Within DFT-PBE, tetragonal Si$_2$V$_2$Y (I4/mmm, #139) is found to have a formation energy from the elements of -0.6 eV atom⁻¹. RbBeF3 (Pm-3m) was studied in DFT-PBE, where its formation energy from the elements equals -2.7 eV atom⁻¹.